{"compound": "Cu", "space_group": "Fm-3m", "method": "PBEsol", "lattice constant a [Å]": 3.566, "density [g/cm³]": 9.307, "mean distance to the nearest neighbour [Å]": 2.522, "shortest distance between two atoms [Å]": 2.522, "observed": "a = 3.61 Å (cubic), density = 8960 kg/m³, or 8.96 g/cm³ (at STP)"}
{"compound": "Ba2 Hf1 O4", "space_group": "I4/mmm", "system": "neutral interstitial Cu, 35-atom supercell", "method": "PBEsol", "largest shift of a host atom [Å]": 0.551}
{"compound": "Hf1 Se4 Zr1", "space_group": "C2/m", "system": "2D sheet, 1L", "method": "r2SCAN+D3(BJ)", "ionization energy [eV]": 5.94}
{"compound": "AlGa7As4Sb4", "space_group": "Pm", "method": "r2SCAN", "density [g/cm³]": 5.236, "mean distance to the nearest neighbour [Å]": 2.520, "lattice constant a [Å]": 7.234, "lattice constant b [Å]": 4.180, "lattice constant c [Å]": 13.87, "β of the conventional cell [°]": 100.0}
{"compound": "hcp Pt", "space_group": "P63/mmc", "system": "(11-20) surface, 9.7 Å film", "method": "PBE", "mean distance to the nearest neighbour [Å]": 2.637, "distance between the film's outermost nuclei [Å]": 7.940, "shortest distance between two atoms [Å]": 2.609}
{"compound": "Ca1 Sn1 Sr1", "space_group": "Pnma", "method": "revTPSS", "calculated band gap [eV]": 0.27}
{"compound": "inverse spinel magnesium gallium oxide", "space_group": "Imma", "system": "neutral antisite Ga on the Mg sublattice, pure-element reservoirs, 28-atom supercell", "method": "r2SCAN+D3(BJ)", "remark": "doubtful: it includes the strain energy of another functional's geometry", "defect formation energy [eV]": 3.97}
{"compound": "rocksalt scandium monosulphide", "space_group": "Fm-3m", "system": "(001) facet, d_slab = 7.7 Å", "method": "r2SCAN", "work function [eV]": 2.72}
{"compound": "Li2 Nb1 O6 Ta1", "space_group": "R3", "method": "PBE", "volume [Å³/atom]": 11.5}
{"compound": "C3 Ge1 Si2", "space_group": "Cm", "system": "neutral Si-site vacancy (site 3 of 4), 36-atom supercell", "method": "LDA", "density of states within about 0.4 eV of the Fermi level [states/eV per atom]": 0.240}
{"compound": "In1 O3 Sc1", "space_group": "R3c", "system": "(11-20) facet, d_slab = 5.4 Å", "method": "LDA", "mean distance to the nearest neighbour [Å]": 2.025, "distance between the film's outermost nuclei [Å]": 4.518, "shortest distance between two atoms [Å]": 1.977}
{"compound": "In1 N5 Sc4", "space_group": "C2/m", "system": "(100) facet, d_slab = 18.4 Å", "method": "PBEsol", "work function [eV]": 3.42}
{"compound": "Ge3Si", "space_group": "P63mc", "system": "(10-10) surface, 10.2 Å film, hydrogen-capped", "method": "HSE06@PBE", "calculated smallest direct gap [eV]": 1.500}
{"compound": "Nb1 Ru2 Ta1", "space_group": "P4/mmm", "system": "(110) facet, d_slab = 4.3 Å", "method": "LDA", "density of states within about 0.2 eV of the Fermi level [states/eV per atom]": 0.984}
{"compound": "C14 TaMn2", "method": "PBE", "density of states within about 0.4 eV of the Fermi level [states/eV per atom]": 1.424}
{"compound": "Ag1 Cl5 Na4", "space_group": "Immm", "system": "Se atom occupying a Cl lattice site (site 2 of 3), site fraction 1/15", "method": "PET-OMat-S+D3(BJ) (machine-learned potential)", "substitution energy [eV]": 2.67}
{"compound": "α-LiAlO2", "space_group": "R-3m", "system": "(11-20) surface, 12.7 Å film", "method": "PW91", "remark": "doubtful: it includes the strain energy of another functional's geometry", "surface energy [J/m2]": 1.99}
{"compound": "Hf2 S3 Se3 Sn1", "system": "Sb atom occupying a Se lattice site (site 3 of 3) in a sheet, site fraction 1/9", "method": "SCAN", "calculated gap between filled and empty levels [eV]": 0.000}
{"compound": "HfTaSe4", "space_group": "P2/m", "system": "sheet, 2 layers", "method": "vdW-DF-cx", "density of states within about 0.2 eV of the Fermi level [states/eV per atom]": 0.384}
{"compound": "Ge1 Si7 Sn2", "space_group": "Cm", "method": "r2SCAN", "lattice constant a [Å]": 6.962, "lattice constant b [Å]": 4.019, "lattice constant c [Å]": 16.63}
{"compound": "Mo3 S8 V1", "space_group": "Imm2", "method": "r2SCAN+D3(BJ)-ATM", "remark": "doubtful", "density of states within about 0.4 eV of the Fermi level [states/eV per atom]": 0.228}
{"compound": "Al2 As2 Ga1 N1", "space_group": "Imm2", "system": "(100) facet, d_slab = 3.8 Å", "method": "PBE", "surface energy [J/m2]": 0.41}
{"compound": "K", "space_group": "Im-3m", "system": "(001) surface, 13.0 Å film", "method": "PBEsol", "work function [eV]": 2.17, "observed": "K (Im-3m): work function = 2.2 eV (approximate value, photoelectric)"}
{"compound": "caesium", "space_group": "P63/mmc", "method": "PBE", "calculated band gap [eV]": 0.00, "observed": "Cs (phase not stated): band gap = 0 eV (metallic, no gap)"}